crystal & symmetry & method & result \\
\hline
Ni₂Si₃Y₂ & #63 & DFT-r2SCAN & field gradient Vzz (Ni) -2.70 ×10²¹ V/m²; field gradient's asymmetry (Ni) 0.38; quadrupole coupling size (Ni) 10.6 MHz; highest NQR line (Ni) 5.42 MHz \\
GaPSr₄ & #65 & DFT-r2SCAN & field gradient Vzz (Ga) 4.45 ×10²¹ V/m²; field gradient's asymmetry (Ga) 0.23; quadrupole coupling size (Ga) 18.4 MHz; highest NQR line (Ga) 9.27 MHz \\
Mn8Co2C & Pmmm & DFT-r2SCAN & field gradient Vzz (Co) -1.49 ×10²¹ V/m²; field gradient's asymmetry (Co) 0.25; quadrupole coupling size (Co) 15.1 MHz; highest NQR line (Co) 3.22 MHz; field gradient Vzz (C) 2.23 ×10²¹ V/m²; field gradient's asymmetry (C) 0.43 \\
CsPS₄Zn & #11 & r²SCAN+rVV10 & field gradient Vzz (Cs) 2.45 ×10²¹ V/m²; field gradient's asymmetry (Cs) 0.81; quadrupole coupling size (Cs) 0.203 MHz; highest NQR line (Cs) 0.041 MHz; field gradient Vzz (Zn) -4.67 ×10²¹ V/m²; field gradient's asymmetry (Zn) 0.55 \\
CmPoBr & #129 & r²SCAN+rVV10 & field gradient Vzz (Po) -18.4 ×10²¹ V/m²; field gradient's asymmetry (Po) 0.00; field gradient Vzz (Br) 12.0 ×10²¹ V/m²; field gradient's asymmetry (Br) 0.00; quadrupole coupling size (Br) 89.8 MHz; highest NQR line (Br) 44.9 MHz \\
Ge₆Mn₄Y & #121 & DFT-r2SCAN & field gradient Vzz (Y) 6.99 ×10²¹ V/m²; field gradient's asymmetry (Y) 0.12; field gradient Vzz (Mn) -5.27 ×10²¹ V/m²; field gradient's asymmetry (Mn) 0.36; quadrupole coupling size (Mn) 42.0 MHz; highest NQR line (Mn) 12.3 MHz \\
Ba₂F₇Zn & #15 & DFT-r2SCAN & field gradient Vzz (Ba) 9.14 ×10²¹ V/m²; field gradient's asymmetry (Ba) 0.32; quadrupole coupling size (Ba) 52.1 MHz; highest NQR line (Ba) 26.5 MHz; field gradient Vzz (Zn) -0.98 ×10²¹ V/m²; field gradient's asymmetry (Zn) 0.88 \\
BaCuAlP2 & Cmme & DFT-r2SCAN & field gradient Vzz (P) -1.67 ×10²¹ V/m²; field gradient's asymmetry (P) 0.56 \\
CrCs₂MgS₄ & #70 & r²SCAN+rVV10 & field gradient Vzz (Cs) 8.53 ×10²¹ V/m²; field gradient's asymmetry (Cs) 0.69; quadrupole coupling size (Cs) 0.707 MHz; highest NQR line (Cs) 0.144 MHz; field gradient Vzz (Mg) -1.38 ×10²¹ V/m²; field gradient's asymmetry (Mg) 0.18 \\
C₈H₆O₅Pb & #14 & r²SCAN+rVV10 & field gradient Vzz (Pb) -13.8 ×10²¹ V/m²; field gradient's asymmetry (Pb) 0.29 \\
InO₄Ru & #14 & DFT-r2SCAN & field gradient Vzz (In) 12.2 ×10²¹ V/m²; field gradient's asymmetry (In) 0.36; quadrupole coupling size (In) 228 MHz; highest NQR line (In) 37.7 MHz; field gradient Vzz (Ru) -7.31 ×10²¹ V/m²; field gradient's asymmetry (Ru) 0.33 \\
Zr3Fe7B2 & R-3m & DFT-r2SCAN & field gradient Vzz (B) -0.49 ×10²¹ V/m²; field gradient's asymmetry (B) 0.00; quadrupole coupling size (B) 0.486 MHz; highest NQR line (B) 0.243 MHz \\
BaPdF5 & P-1 & DFT-r2SCAN & field gradient Vzz (Ba) -4.19 ×10²¹ V/m²; field gradient's asymmetry (Ba) 0.70; quadrupole coupling size (Ba) 23.9 MHz; highest NQR line (Ba) 12.9 MHz \\
Cu₄MnZn₇ & #2 & DFT-r2SCAN & field gradient Vzz (Mn) 1.76 ×10²¹ V/m²; field gradient's asymmetry (Mn) 0.96; quadrupole coupling size (Mn) 14.1 MHz; highest NQR line (Mn) 3.75 MHz \\
CdK₂Np₃O₁₂ & #2 & r²SCAN+U & field gradient Vzz (K) -0.62 ×10²¹ V/m²; field gradient's asymmetry (K) 0.54; quadrupole coupling size (K) 0.904 MHz; highest NQR line (K) 0.474 MHz; field gradient Vzz (Cd) -5.28 ×10²¹ V/m²; field gradient's asymmetry (Cd) 0.41 \\
Sb₃Se₆Sn & #11 & r²SCAN+rVV10 & field gradient Vzz (Sn) -4.39 ×10²¹ V/m²; field gradient's asymmetry (Sn) 0.00 \\